| crystal | symmetry | case | theory | remark | result |
|---|---|---|---|---|---|
| Pt3Ni3P2 | #115 | - | PBEsol | - | density of states within about 0.2 eV of the Fermi energy 0.873 states/eV per atom |
| ordered In0.25Ga0.75Te | #156 | - | PBE+D4 | - | density of states within about 0.2 eV of the Fermi energy 0.021 states/eV per atom |
| AuAgZn2 | Fm-3m | - | LAK | - | density of states within about 0.2 eV of the Fermi energy 0.231 states/eV per atom; average band velocity magnitude at EF 14.71 10⁵ m/s |
| MnP-type PtGe | Pnma | -3.6% biaxial strain in the (001) plane | PBEsol | - | density of states within about 0.2 eV of the Fermi energy 0.272 states/eV per atom; strain energy per atom 33.20 meV/atom; average in-plane stress (tensile positive) -9.406 GPa |
| GeSSe | #164 | +1.5% (0001) biaxial strain | LDA | - | density of states within about 0.2 eV of the Fermi energy 0.220 states/eV per atom; strain energy per atom 4.420 meV/atom; average in-plane stress (tensile positive) 2.199 GPa |
| ZrMoPd6 | #25 | lattice fixed to that of ZrMoNi6 | PBE | - | density of states within about 0.2 eV of the Fermi energy 0.536 states/eV per atom |
| PbHgSeTe | #160 | - | PBE | - | density of states within about 0.2 eV of the Fermi energy 0.268 states/eV per atom; average band velocity magnitude at EF 5.986 10⁵ m/s |
| EuPd2 | Fd-3m | - | PBE | doubtful | density of states within about 0.2 eV of the Fermi energy 1.364 states/eV per atom; degree of spin polarisation around EF 65.24 % |
| PdAu | #166 | - | r2SCAN+rVV10 | - | density of states within about 0.2 eV of the Fermi energy 0.579 states/eV per atom; average band velocity magnitude at EF 5.518 10⁵ m/s |
| Li8S | #71 | - | rev-vdW-DF2 | - | density of states within about 0.2 eV of the Fermi energy 0.341 states/eV per atom |
| ScAg2 | #139 | - | PBE | - | density of states within about 0.2 eV of the Fermi energy 0.425 states/eV per atom; average band velocity magnitude at EF 4.954 10⁵ m/s |
| GeSi4C4Sn | #44 | +2% equibiaxial strain in (001), other strain components zero | PBE | - | density of states within about 0.2 eV of the Fermi energy 0.112 states/eV per atom; average in-plane stress (tensile positive) 6.349 GPa |